Calculations on PuZrB4 (P6/mmm) with r²SCAN yield an average Pu Bader charge of 1.17 e, an average Zr Bader charge of 1.70 e and an average B Bader charge of -0.72 e. Calculations on Tl5PaS5 (C2/m) with r²SCAN+rVV10 yield an average Tl Bader charge of 0.56 e, an average Pa Bader charge of 2.31 e and an average S Bader charge of -1.03 e. With r²SCAN, we obtain for YSc$_{3}$B$_{4}$O$_{12}$ (P$\bar{1}$) an average Y Bader charge of 2.33 e, an average Sc Bader charge of 2.19 e, an average B Bader charge of 2.42 e and an average O Bader charge of -1.55 e. Calculations on AlPt$_{5}$Sc$_{4}$ (P4/mmm) with r²SCAN yield an average Sc Bader charge of 1.69 e, an average Pt Bader charge of -1.74 e and an average Al Bader charge of 1.96 e. Calculations on PaIn$_{3}$F$_{8}$ (Pm$\bar{3}$m) with r²SCAN yield an average In Bader charge of 0.98 e, an average Pa Bader charge of 3.25 e and an average F Bader charge of -0.77 e. With r²SCAN+rVV10, we obtain for C$_{6}$H$_{6}$Br$_{2}$ (P3$_{2}$21) an average C Bader charge of -0.05 e, an average H Bader charge of 0.07 e and an average Br Bader charge of -0.06 e. Calculations on In$_{2}$Ru$_{3}$Nb$_{2}$ (R$\bar{3}$m) with r²SCAN yield an average Nb Bader charge of 1.24 e, an average Ru Bader charge of -1.00 e and an average In Bader charge of 0.26 e. Calculations on half-Heusler CuMgSb with r²SCAN yield an average Mg Bader charge of 1.62 e, an average Cu Bader charge of -0.66 e and an average Sb Bader charge of -0.96 e. With r²SCAN+U, we obtain for NaBa2CeF8 (I-4m2) an average Na Bader charge of 0.93 e, an average Ba Bader charge of 1.71 e, an average Ce Bader charge of 2.35 e and an average F Bader charge of -0.84 e. With r²SCAN+rVV10, we obtain for SOCl$_{2}$ (P2$_{1}$/c) an average S Bader charge of 1.77 e, an average Cl Bader charge of -0.26 e and an average O Bader charge of -1.25 e. With r²SCAN, we obtain for ZnNi$_{2}$Zr$_{2}$ (Immm) an average Zr Bader charge of 1.39 e, an average Ni Bader charge of -1.19 e and an average Zn Bader charge of -0.40 e. With r²SCAN+rVV10, we obtain for LaKCs$_{2}$Cl$_{6}$ (P2$_{1}$/c) an average Cs Bader charge of 0.88 e, an average K Bader charge of 0.85 e, an average La Bader charge of 2.11 e and an average Cl Bader charge of -0.79 e. Calculations on GaCdCsF$_{6}$ (Imma) with r²SCAN yield an average Cs Bader charge of 0.95 e, an average Cd Bader charge of 1.52 e, an average Ga Bader charge of 2.21 e and an average F Bader charge of -0.78 e. Calculations on Y2CoAu (P4/mmm) with r²SCAN yield an average Y Bader charge of 1.56 e, an average Co Bader charge of -1.48 e and an average Au Bader charge of -1.65 e. With r²SCAN, we obtain for In$_{4}$IrRh$_{2}$ (R$\bar{3}$m) an average Rh Bader charge of -0.81 e, an average Ir Bader charge of -0.93 e and an average In Bader charge of 0.64 e. With r²SCAN, we obtain for Rh$_{5}$NiTa$_{2}$ (Pbam) an average Ta Bader charge of 1.56 e, an average Ni Bader charge of -0.18 e and an average Rh Bader charge of -0.59 e. Calculations on ZnTi$_{2}$Sb$_{3}$ (P$\bar{4}$m2) with r²SCAN yield an average Ti Bader charge of 1.26 e, an average Zn Bader charge of -0.11 e and an average Sb Bader charge of -0.81 e. With r²SCAN+rVV10, we obtain for Cs4InSbCl12 (P4/mmm) an average Cs Bader charge of 0.87 e, an average In Bader charge of 1.73 e, an average Sb Bader charge of 2.34 e and an average Cl Bader charge of -0.63 e. With r²SCAN, we obtain for Al$_{3}$Mg$_{4}$ (P6/mmm) an average Al Bader charge of -1.30 e. Calculations on InSr$_{2}$As$_{2}$ (Cmc2$_{1}$) with r²SCAN+rVV10 yield an average Sr Bader charge of 1.42 e, an average In Bader charge of 0.21 e and an average As Bader charge of -1.52 e. With r²SCAN+rVV10, we obtain for CaSeHI (P6$_{3}$mc) an average Ca Bader charge of 1.53 e, an average H Bader charge of -0.03 e, an average Se Bader charge of -0.73 e and an average I Bader charge of -0.76 e. Calculations on Bi$_{4}$SnSc$_{5}$ (I4/m) with r²SCAN+rVV10 yield an average Sc Bader charge of 1.53 e, an average Sn Bader charge of -1.65 e and an average Bi Bader charge of -1.50 e. With r²SCAN, we obtain for Zn$_{2}$Rh$_{3}$Cr (Cmmm) an average Cr Bader charge of 1.02 e, an average Rh Bader charge of -0.62 e and an average Zn Bader charge of 0.42 e. With r²SCAN, we obtain for GaTi$_{3}$C (C2/m) an average Ti Bader charge of 1.15 e, an average Ga Bader charge of -1.30 e and an average C Bader charge of -2.14 e. Calculations on Pd$_{8}$Cr$_{2}$V (C2/m) with r²SCAN yield an average V Bader charge of 1.29 e, an average Cr Bader charge of 0.94 e and an average Pd Bader charge of -0.40 e. Calculations on LaNpSn6 (P4/mmm) with r²SCAN yield an average La Bader charge of 1.35 e, an average Np Bader charge of 1.23 e and an average Sn Bader charge of -0.43 e. With r²SCAN, we obtain for PuLi$_{2}$Cs$_{2}$O$_{6}$ (R$\bar{3}$m) an average Cs Bader charge of 0.86 e, an average Li Bader charge of 0.90 e, an average Pu Bader charge of 2.83 e and an average O Bader charge of -1.06 e. With r²SCAN, we obtain for LaCsTe$_{3}$O$_{8}$ (P$\bar{1}$) an average Cs Bader charge of 0.90 e, an average La Bader charge of 2.27 e, an average Te Bader charge of 2.34 e and an average O Bader charge of -1.27 e. Calculations on RuNbP (Pnma) with r²SCAN yield an average Nb Bader charge of 1.31 e, an average Ru Bader charge of -0.40 e and an average P Bader charge of -0.90 e. Calculations on Rh$_{2}$Ni$_{5}$Fe$_{4}$ (P$\bar{1}$) with r²SCAN yield an average Fe Bader charge of 0.46 e, an average Ni Bader charge of -0.14 e and an average Rh Bader charge of -0.56 e. Calculations on Ra$_{4}$TeI$_{5}$ (Immm) with r²SCAN+rVV10 yield an average Ra Bader charge of 1.43 e, an average Te Bader charge of -1.57 e and an average I Bader charge of -0.83 e. Calculations on ringwoodite (Mg$_{2}$SiO$_{4}$) with r²SCAN yield an average Mg Bader charge of 1.75 e, an average Si Bader charge of 3.31 e and an average O Bader charge of -1.70 e.